When a suspended 1.26 nm diameter [111]-oriented nanowire of titanium nitride (TiN) (Fm-3m) (96 atoms per repeat, as Ti48N48) is calculated with RPBE on rescaled r2SCAN geometries, the largest local magnetic moment on any atom is 0.24 μ_B, the minimum local magnetic moment (negative if antiparallel to the largest) is -0.03 μ_B and the signed sum of atomic magnetic moments in the 96-atom cell is 3.24 μ_B. When a suspended 0.83 nm diameter [111]-oriented nanowire of cobalt (Co) (Fm-3m) (31 atoms per repeat) is calculated with DFT (PBEsol) (remark: a lower magnetic state may have been missed), the largest local magnetic moment on any atom is 1.85 μ_B, the minimum local magnetic moment (negative if antiparallel to the largest) is 1.61 μ_B and the signed sum of atomic magnetic moments in the 31-atom cell is 53.89 μ_B. When (10-10) cleavage through a layer of substitutional Si on Al sites in aluminum nitride (AlN) (P63mc) (wurtzite structure, 1.62 Si per nm² or 1 per 4 primitive cells of the plane, neutral cell, cut between atomic planes 1.79 Å apart, with Al and N outermost on both sides) is calculated with r2SCAN meta-GGA, the maximum atomic moment m_max at a rigid cleavage opening of 0.45 Å is 0.11 μ_B, the maximum atomic moment m_max at a rigid cleavage opening of 0.65 Å is 0.21 μ_B, the maximum atomic moment m_max at a rigid cleavage opening of 0.9 Å is 0.26 μ_B, the maximum atomic moment m_max at a rigid cleavage opening of 1.4 Å is 0.28 μ_B, the maximum atomic moment m_max at a rigid cleavage opening of 2.2 Å is 0.25 μ_B and the largest local moment μ_max in the unrelaxed, widely separated halves is 0.24 μ_B. When a suspended 0.87 nm diameter [0001]-oriented nanowire of niobium disilicide (NbSi2) (P6222) (27 atoms per repeat, as Nb9Si18) is calculated with r2SCAN meta-GGA (remark: partly reconstructed from the ideal cut; magnetic here, unlike the bulk, perhaps spuriously; functionals differ widely on its moments; another spin state competes; another spin state is nearly tied, and may conduct very differently), the largest local magnetic moment on any atom is 0.22 μ_B, the minimum local magnetic moment (negative if antiparallel to the largest) is -0.02 μ_B and the signed sum of atomic magnetic moments in the 27-atom cell is 0.54 μ_B. We ran PBEsol on rescaled r2SCAN geometries on a free-standing 1.13 nm thick (101) film of W2N (I41/amd) (18 atomic layers, both faces W-terminated and cut 0.94 Å above the next N/W layer) (remark: functionals differ widely on its moments) and found that its largest local magnetic moment on any atom is 0.00 μ_B. We ran r2SCAN meta-GGA on (111) cleavage through a layer of substitutional Mn on Co sites in cobalt disilicide (CoSi2) (Fm-3m) (fluorite-type structure, 2.05 Mn per nm² or 1 per 4 primitive cells of the plane, neutral cell, cut between atomic planes 1.53 Å apart, with Si outermost on both sides) and found that its maximum atomic moment m_max at a rigid cleavage opening of 0.25 Å is 2.04 μ_B, its maximum atomic moment m_max at a rigid cleavage opening of 0.45 Å is 2.11 μ_B, its maximum atomic moment m_max at a rigid cleavage opening of 0.65 Å is 2.13 μ_B, its maximum atomic moment m_max at a rigid cleavage opening of 0.9 Å is 2.13 μ_B, its maximum atomic moment m_max at a rigid cleavage opening of 1.4 Å is 2.16 μ_B and its maximum atomic moment m_max at a rigid cleavage opening of 2.2 Å is 2.19 μ_B. We ran RPBE on rescaled r2SCAN geometries on a freestanding 1.03 nm thick membrane with (100) surface orientation, made of osmium monosilicide (OsSi) (Pm-3m) (7 atomic layers, both faces Si-terminated) (remark: functionals differ widely on its moments) and found that its largest local magnetic moment on any atom is 0.00 μ_B. We ran RPBE on rescaled r2SCAN geometries on a suspended 1.06 nm diameter [001]-oriented nanowire of titanium trialuminide (Al3Ti) (I4/mmm) (D022 structure, 48 atoms per repeat, as Al36Ti12) (remark: partly reconstructed from the ideal cut; functionals differ widely on its moments) and found that its largest local magnetic moment on any atom is 0.63 μ_B, its minimum local magnetic moment (negative if antiparallel to the largest) is -0.07 μ_B and its signed sum of atomic magnetic moments in the 48-atom cell is 2.69 μ_B.